Calculated properties

a free-standing (011) film of 8 cation layers cut from monoclinic (P21/c) HfO2, with 2 × (O replaced by 2 F) on each face per 37 Å² cell | one-shot HSE06 on r2SCAN+rVV10 orbitals and geometries (remark: this method missed its lab check; the k-mesh can miss a band edge) | ionisation energy (from the bulk band edge, mean of both faces) 10.50 eV
adsorbed Mo(CO) on Mo(321) with preadsorbed N at 10.8 atoms/nm², 1.11 nm² cell | optB88-vdW//rev-vdW-DF2 (remark: the same calculation in rev-vdW-DF2 missed its lab check on clean surfaces; the surface itself rearranges; the layer has a lower arrangement that the search missed; the search may have missed a lower arrangement of the layer) | formation energy (against Mo(s), CH4(g), H2O(g) and H2(g)) 0.62 eV | change in adsorption energy from the clean surface (positive if weaker) -0.23 eV
amorphous-phase InGaZnO4, In atom (bonded to 5 O; 3.49 Å from the defect) at interstitial H (charge -1; as a hydroxyl; nearest metals Zn at 2.6 Å, Zn at 2.7 Å, In at 2.7 Å, Ga at 3.1 Å and Ga at 3.3 Å) | LAK on r2SCAN geometries (remark: such values missed their lab check, which had only other elements; a learned potential made the glass; metals trap two of the electrons, and in HSE06 such forms are almost never as stable as charge +1; includes a lasting rearrangement of the glass) | quadrupole coupling C_Q of ¹¹⁵In -228 MHz
dried non-crystalline SiO2 with strained, surface-exposed Si and free OH at an areal density of 1.4 nm⁻², C atom (bonded to 3 H and C) of intact adsorbed acetic acid, coverage 0.69 per nm² | r2SCAN ΔSCF on r2SCAN+rVV10 geometries (remark: its lab check passed, but had no case like this; one small patch, and a learned potential made the glass; the surface is metastable, as it has a lower form; at best metastable, as a reacted form is lower) | core-level C 1s binding energy (from the vacuum level of the adsorbate-free surface, calibrated to one measured line) 292.40 eV
tetragonal (P42/nmc) HfO2 with Ti on 6.25% of the cation sites, clamped to the polar phase's (111) plane at +1% biaxial strain, in its own lowest orientation, one quasi-random Hf30Ti2O64 cell | HSE06 on r2SCAN+rVV10 geometries (remark: not checked against measurements; the tetragonal cell is distorted, and is tetragonal only on average) | highest filled level relative to the polar Pca21 film's (aligned at the anions) -0.14 eV | lowest empty level relative to the polar Pca21 film's (aligned at the anions) 0.30 eV
Ir [Fm-3m], Ag on Ir's site at the intrinsic stacking fault on (111) | r2SCAN (remark: not checked against measurements) | segregation energy (on the site nearest the fault plane, negative if bound) -0.272 eV
amorphous In-Zn-O with In:Zn = 1:1, O atom (bonded to 2 In and 2 Zn; 2.93 Å from the defect) at an O vacancy (charge +2; the missing O was bonded to 3 In; nearest metals In at 1.9 Å, In at 2.1 Å, In at 2.6 Å, Zn at 2.9 Å and Zn at 3.3 Å) | r2SCAN (remark: not checked against measurements; a learned potential made the glass; without the cell's charged background, about 0.2 eV higher per unit of positive charge; with the core hole its sign may differ) | initial-state O 1s binding-energy shift (relative to its element's mean in the defect-free film) 0.14 eV | initial-state O 1s binding-energy shift (relative to the same atom without the defect) -0.14 eV
initially bare Ru(0001), after adsorbing 5.3 N per nm², reaction N(g) → N(surface), 0.76 nm² cell | r2SCAN+rVV10 (remark: this method missed its lab check) | mean reaction energy (from zero up to this coverage) -5.85 eV
Si0.5Ge0.5(100)-2×1 with one H per dimer atom, post-replacement of 6.5 H/nm² with F, 1.23 nm² cell | r2SCAN+rVV10 (remark: a rebuilt layer, which a real surface needn't reach; from a provisional projection; one random arrangement of the alloy) | mean F-Si ICOHP (added F bonded to 1 Si) -8.39 eV | mean F-Si bond order ICOBI (added F bonded to 1 Si) 0.67
Si(001)-2×1:H (otherwise fully H-covered) at +3.0% in-plane strain, reaction Cl* + H* → HCl(g) (recombinative desorption) at neighbouring atoms of two dimers in one row (Si-Cl and Si-H), 2.51 nm² cell | transition-state theory on r2SCAN+rVV10 (remark: this method missed its lab check on barriers; the products lie above the transition state) | log10 of the rate constant of crossing the barrier in s⁻¹ (400 °C) -8.0 | log10 of the rate constant of crossing the barrier in s⁻¹ (600 °C) -2.9 | log10 of the rate constant of crossing the barrier in s⁻¹ (800 °C) 0.2 | log10 of the rate constant of crossing the barrier in s⁻¹ (1000 °C) 2.4
the gas-phase dissociation ZnCl(acac) → Zn(acac) + Cl, acac: acetylacetonato | ωB97M-V//ωB97X-D3(BJ) (remark: not checked against measurements) | bond dissociation energy at 0 K 4.62 eV
3C-SiC [F-43m], Gd substitutional on Si, charge -1, no free-carrier scattering, 1e20 defects/cm³ | r2SCAN + T-matrix and Boltzmann transport (remark: this method missed its lab check on dopants that give free carriers; the defect's scattering is probably a little low) | lattice thermal conductivity at 200 K 204 W/(m K) | lattice thermal conductivity at 400 K 144 W/(m K) | lattice thermal conductivity at 600 K 109 W/(m K)
HF/MoSi2(10-11) (hexagonal phase, Si termination) | rev-vdW-DF2 (remark: this method missed its lab check) | adsorption energy (negative if bound) -0.24 eV
adlayer of TaCp on N-terminated ε-TaN(10-11), 1.12 nm² cell | rev-vdW-DF2 (remark: a forced packing, past saturation) | work function (5.4 per nm²) 3.69 eV | mean Bader charge per adsorbate (5.4 per nm²) 0.25 e
a-Al2O3 with F coverage of 7.2 nm⁻², surface Al atom (bonded to 4 O and F, and to O of the adsorbate; 1.7 Å below the adsorbate-free surface's top heavy atom) beside intact adsorbed acetic acid, coverage 0.90 per nm² | PBEsol ΔSCF on r2SCAN+rVV10 geometries (remark: its lab check passed, but had no case like this; one small patch, and a learned potential made the glass; the surface is metastable, as it has a lower form; its calibration, in a metal, may not carry over) | core-level Al 2p3/2 binding energy (from the vacuum level of the adsorbate-free surface, calibrated to one measured line) 81.56 eV
Ga-P scission by HOAc (aqueous, GaP modeled as the cluster Ga(OH)2(H2O)-PH2), 3 further explicit waters, etchant at 1 mol/L, a path on which the metal first binds the new group | ωB97M-V/SMD//B3LYP-D4 (remark: this method missed its lab check; includes the metal's uptake of water; the metal may hold too few waters) | electronic energy of the product complex relative to the separated reactants -71.9 kJ/mol